Compound & Symmetry & System & Theory & E$_{vac}$ − E$_F$ [eV] \\
\hline
Pa$_3$Ge (110) & I$\bar{4}$2m, tetragonal & - & r²SCAN & 3.2 \\
Hf$_8$N (012) & Pnnm, orthorhombic & - & r²SCAN & 3.5 \\
Hf$_2$NaNS$_2$ (0001) & P$\bar{3}$m1, trigonal & - & r²SCAN & 2.3 \\
IrRu$_2$W (110) & P4/mmm, tetragonal & - & r²SCAN & 4.3 \\
Sn$_3$Hf$_5$ (21$\bar{3}$0) & P6$_3$/mcm, hexagonal & - & r²SCAN & 4.5 \\
Sr-La-Ni-Cu compound SrLaNiCu$_2$ & Cmcm, #63 & (101) slab, NSP calculation & r²SCAN & 2.9 \\
La$_3$Ca$_2$Ge$_3$ (11$\bar{2}$0) & P6$_3$/mcm, hexagonal & - & GGA-PBEsol & 2.5 \\
Tc$_2$Mo$_2$Ti$_3$ (061) & Cmcm, orthorhombic & - & r²SCAN & 3.6 \\
AlRu$_7$Ti$_6$ (21$\bar{3}$4) & R$\bar{3}$, rhombohedral & - & r²SCAN & 3.9 \\
BiSn$_2$In (101) & Pmmn, orthorhombic & - & r²SCAN+rVV10 & 4.0 \\
Fe$_2$GeB$_2$ (061) & Cmmm, orthorhombic & - & r²SCAN & 4.7 \\
BiZrTh (111) & P4/nmm, tetragonal & - & r²SCAN+rVV10 & 3.6 \\